intermediate in the aqueous cleavage of the Ge-Ge bond of Ge(GeH3)3-GeH3 (a cluster model of germanium) by F⁻, 3 further explicit waters, etchant at 1 mol/L, direct path with no adduct; at this point: with the bond broken and a new group on the center
functional: ωB97M-V/SMD//B3LYP-D4
Ge-Ge Wiberg bond order (bond to the leaving group): 0.07
IAO atomic charge at the Ge centre: 0.41 e
IAO atomic charge on the departing Ge atom: -0.33 e
Wiberg bond order (WBO) of the new germanium–fluorine bond: 0.47

first intermediate in the aqueous cleavage of the Ge-Ge bond of GeF3-GeH3 (a cluster model of germanium) by F⁻, 3 further explicit waters, etchant at 1 mol/L, associative path; at this point: adduct
functional: ωB97M-V/SMD//B3LYP-D4
Ge-Ge Wiberg bond order (bond to the leaving group): 0.90
IAO atomic charge at the Ge centre: 1.48 e
IAO atomic charge on the departing Ge atom: 0.27 e

second transition state in the aqueous cleavage of the Ge-Ge bond of Ge(GeH3)2F-GeH3 (a cluster model of germanium) by HF2⁻, 3 further explicit waters, etchant at 1 mol/L, associative path; at this point: Ge-F forms, Ge-Ge breaks and H transfer
functional: ωB97M-V/SMD//B3LYP-D4
Ge-Ge Wiberg bond order (bond to the leaving group): 0.09
IAO atomic charge at the Ge centre: 0.96 e
IAO atomic charge on the departing Ge atom: -0.38 e
Ge-F WBO (bond being formed): 0.05

the first intermediate in the aqueous cleavage of the Ge-Ge bond of Ge(OH)3-GeH3 (a cluster model of germanium) by HF, 3 further explicit waters, etchant at 1 mol/L, associative path; at this point: adduct
functional: ωB97M-V/SMD//B3LYP-D4
Ge-Ge Wiberg bond order (bond to the leaving group): 0.90
IAO atomic charge at the Ge centre: 1.37 e
IAO atomic charge on the departing Ge atom: 0.25 e
Wiberg bond order (WBO) of the new germanium–fluorine bond: 0.40

first transition state in the aqueous cleavage of the Ge-Ge bond of Ge(OH)3-GeH3 (a cluster model of germanium) by F⁻, 3 further explicit waters, etchant at 1 mol/L, associative path; at this point: Ge-F forms
functional: ωB97M-V/SMD//B3LYP-D4
Ge-Ge Wiberg bond order (bond to the leaving group): 0.91
IAO atomic charge at the Ge centre: 1.34 e
IAO atomic charge on the departing Ge atom: 0.26 e
Ge-F WBO (bond being formed): 0.14

intermediate in the aqueous oxidation of the Ge-Ge bond of GeH(GeH3)F-GeH3 (a cluster model of germanium) by peracetic acid, 3 further explicit waters, etchant at 1 mol/L, multistep oxidation; at this point: adduct
functional: ωB97M-V/SMD//B3LYP-D4
Ge-Ge Wiberg bond order (bond to the leaving group): 0.95
IAO atomic charge at the Ge centre: 0.61 e
IAO atomic charge on the departing Ge atom: 0.25 e
Wiberg bond order (WBO) of the new germanium–oxygen bond: 0.31

first transition state in the aqueous cleavage of the Ge-Ge bond of Ge(GeH3)(OH)2-GeH3 (a cluster model of germanium) by water (helped by H3PO4), 3 further explicit waters, etchant at 1 mol/L, direct path with no adduct; at this point: Ge-O forms, Ge-Ge breaks and H transfer
functional: ωB97M-V/SMD//B3LYP-D4
Ge-Ge Wiberg bond order (bond to the leaving group): 0.16
IAO atomic charge at the Ge centre: 1.27 e
IAO atomic charge on the departing Ge atom: -0.38 e
Ge-O WBO (bond being formed): 0.69

transition state in the aqueous oxidation of the Ge-Ge bond of GeH3-GeH3 (a cluster model of germanium) by H2O2, 3 further explicit waters, etchant at 1 mol/L, one-step oxidation; at this point: 2 Ge-O bonds form, Ge-Ge breaks, O-O breaks and 4 H transfers
functional: ωB97M-V/SMD//B3LYP-D4
remark: probably too high, as this functional overestimates saddles with a long O-O bond
Ge-Ge Wiberg bond order (bond to the leaving group): 0.63
IAO atomic charge at the Ge centre: 0.39 e
IAO atomic charge on the departing Ge atom: 0.40 e
Ge-O WBO (bond being formed): 0.28